2H-AgAlO2, substitutional beryllium impurity at the aluminum site (BeAl), μi fixed by the host's decomposition phases; r²SCAN with HSE06 band edges (remark: further charges may be stable); formation energy at the VBM for charge state 0: 2.84 eV; formation energy at the VBM for charge state -1: 3.40 eV
WO(P2O7) (space group C2/m, No. 12), substitutional nitrogen impurity at the oxygen site (NO), on the 4i (0.37, 0, 0.19) site; r²SCAN+rVV10 with HSE06 band edges; emission linewidth at room temperature for electron capture by the 0 charge state: 0.76 eV
Li2PdO2 (space group Immm, No. 71), oxygen monovacancy (VO); r²SCAN with HSE06 band edges (remark: further charges may be stable); acceptor ionization energy (0/-): 2.45 eV; (0/-) charge transition level below the CBM: 0.75 eV
(010) C54 TiGe2 surface (space group Fddd, No. 70), Ge-terminated, with Ti beneath; r2SCAN; out-of-plane displacement of outer germanium atoms (positive away from the slab centre): -0.13 Å
4H-SiC, oxygen–oxygen complex (O_i–O_C); r2SCAN; metastable (2+/+) charge transition level above the VBM: 1.50 eV
LaHPo (space group P-6m2, No. 187), polonium monovacancy (VPo), growth conditions giving the lowest defect formation energy; r²SCAN with HSE06 band edges (remark: further charges may be stable); formation energy at the VBM for charge state +2: -1.50 eV; formation energy at the VBM for charge state +1: -0.48 eV; formation energy at the VBM for charge state 0: 1.31 eV
(100) HgCd2Te2Se surface (space group Cmc21, No. 36), HgSe-terminated, with Cd beneath, from the bulk band edges; r²SCAN+rVV10; VBM depth below vacuum: 5.50 eV
Ba3Ge2B6O16 (space group P-1), (011) surface, ending in half a plane of Ba over B, from the bulk band edges; HSE06; E_vac − E_CBM: -0.20 eV
(010) Mg2HgTe3 surface (space group Cc, No. 9), MgHgTe2-terminated, with Mg2Te2 beneath, from the bulk band edges; r²SCAN+rVV10; VBM depth below vacuum: 5.87 eV
orthorhombic GeSe, substitutional fluorine impurity at the selenium site (FSe), growth conditions giving the lowest defect formation energy; r²SCAN+rVV10 with HSE06 band edges; formation energy with the Fermi level at midgap: 1.43 eV
(001) La15GdO24 surface (space group C2, No. 5), LaO2-terminated, with O beneath, from the bulk band edges; r2SCAN; E_vac − E_CBM: 0.56 eV
PbTi3O7 (space group P21/m, No. 11), oxygen self-interstitial (O_i), growth conditions giving the lowest defect formation energy; r²SCAN with HSE06 band edges (remark: further charges may be stable); formation energy with the Fermi level at midgap: 1.91 eV